Calculated properties

formula; symmetry; system; method; result
tetragonal In5AlP6; P-4m2, No. 115; point defect Zn_Al, 1 out of 4; PBEsol; "unit-cell parameter a 4.099 angstrom; c-axis length 17.46 angstrom; avg. dopant–NN distance (4 neighbors) 2.389 angstrom; change in cell volume per atom -0.164 %"
rhombohedral AuSbTe2; R3m, No. 160; -; MACE-MPA-0 (machine-learned potential); lowest zone-center optical phonon frequency (negative if imaginary) 43.61 cm^-1